Computed values

Calculations on a Sn-for-Al substitution in alpha-CuAlCl4 (1 in 4) with GGA-PBEsol yield a net spin magnetisation per cell of 0.938 Bohr magnetons and a largest single-site spin moment (m_max) of 0.141 Bohr magnetons.